With HSE12s, we obtain for Se at the Te position (Se_Te) (site 2 of 6) in a sheet of Bi₅SbS₃Te₆ (1 in 12) (remark: doubtful) an electron affinity of 4.38 eV.

Calculations on the (101̄0) face of CoBaO₂ (P3₁21) (6.6 Å film) with r²SCAN yield an electron affinity of 2.19 eV.

Calculations on the (100) face of CaKRbH₄ (I4mm) (11.0 Å film) with TPSS yield an electron affinity of 0.74 eV.

With r2SCAN+rVV10, we obtain for the (110) face of FeRbCs₂F₆ (Fm3̄m) (6.5 Å film) an electron affinity of 2.83 eV.

With MS0, we obtain for the (112̄0) face of Zn₂Hg₂MgTe₅ (R3m) (4.5 Å film) an electron affinity of 3.42 eV.

Calculations on the (001) face of LiO₂ (Pbca) (3.7 Å film) with SCAN yield an electron affinity of 5.57 eV.

Calculations on the (110) face of HgBeS₂ (I4̄2d) (3.8 Å film) with PBEsol yield an electron affinity of 3.93 eV.

Calculations on a sheet of Mo₃W₂S₄Se₆ (Cm) (2 layers) with rVV10 (remark: doubtful) yield an electron affinity of 4.13 eV.

Calculations on the (010) surface of MgTe (Pmmn) (7.0 Å film) with BLYP yield an electron affinity of 2.85 eV.

Calculations on the (010) face of RuW₂Se₄ (P1̄) (13.2 Å film) with HSE06 yield an electron affinity of 4.16 eV.

With HSE06, we obtain for the (0001) face of Sn₂Se₃ (R3̄c) (13.0 Å film) (remark: doubtful: this k-mesh is coarse for a metal) an electron affinity of 4.52 eV.

Calculations on a sheet of Ti₂Hf₃S₁₀ (C2/m) (1 layer) with HSE06+D3(BJ) yield an electron affinity of 5.37 eV.

With PBEsol, we obtain for the (010) face of La₂LiO₃H (Immm) (7.5 Å film) an electron affinity of 1.51 eV.

Calculations on the (010) face of ZnCd₂Se₃ (Imm2) (12.6 Å film) with PBEsol yield an electron affinity of 4.38 eV.

With HSE06, we obtain for the (101) face of Sr₂Sb₂Te (I4/mmm) (12.5 Å film) an electron affinity of 2.46 eV.

Calculations on the (112̄0) face of IrNaRb₂Cl₆ (P3̄m1) (14.0 Å film) with PBEsol yield an electron affinity of 3.50 eV.